formula & symmetry & system & functional & remark & ¹⁴N isotropic hyperfine coupling constant [MHz] & dipolar hyperfine coupling T of ¹⁴N (A∥ = A$_{iso}$ + 2T) [MHz] & ¹⁴N nuclear quadrupole coupling constant [MHz] & net spin within the atom's Voronoi cell [electrons] \\
\hline
wurtzite aluminum nitride & P6$_3$mc, no. 186 & S-B pair (S$_{\mathrm{N}}$–B$_{\mathrm{Al}}$), charge 0, spin 1/2, about Cs symmetry, nucleus: N with 1 B at 1.60 Å and 3 Al at 1.90 to 1.93 Å, 1.6 Å from the atom with the most spin, mean of 2 alike & PBEsol on HSE06 geometries & this charge is never the stable one & 15.5 & 1.52 & 1.53 & 0.042 \\
wurtzite gallium nitride & - & Fe-B pair (Fe$_{\mathrm{Ga}}$–B$_{\mathrm{Ga}}$), charge +1, spin 3, about C1 symmetry, nucleus: N with 3 Ga at 1.93 Å, 3.83 Å from the atom with the most spin & DD-PBE0 on HSE06 geometries & a state with opposed spins is lower; not HSE06's ground state & 4.81 & 6.14 & 4.38 & 0.797 \\